Simulation summary

Fe2Ir5Si (space group Pbam) by PBEsol (remark: not the ground state; without LO-TO splitting) → highest optical phonon frequency at Γ 399 cm^-1
C10H24Cu2N4O8 (space group P-1), at 1 GPa by SCAN+rVV10 (remark: not the ground state; doubtful) → conduction-band effective mass 4.94 m₀
VHf3S4Te4 (space group P3m1, trigonal) by mBEEF → net magnetization 0.1 μ_B/atom
Ca2Pt2Li (space group Immm) by r²SCAN → volumetric mass density 7.640 g/cm^3, mean NN distance 2.744 Å, lattice parameter along the a axis 4.243 Å, b lattice parameter 5.667 Å, lattice constant c 8.628 Å, average of the 4 shortest interatomic distances from the Li site 2.579 Å
Cs2MnF4 (space group I4/mmm) by r²SCAN (remark: not the ground state) → enthalpy of formation -3.0 eV/atom
PbAg2C2O6 (space group P-3) by r²SCAN → directionally averaged hole effective mass (harmonic mean) 3.335 m₀
AgCu (space group P2_1/m, monoclinic), uniaxially strained by +1.5% along [001], zero transverse strain by r²SCAN → mean NN distance 2.600 Å, shortest Cu nearest-neighbour distance 2.504 Å, longest Cu–X distance (X = first-shell neighbor) 3.100 Å
FePbTeO6 (space group P312) by MS-B86bl → net magnetization 0.2 μ_B/atom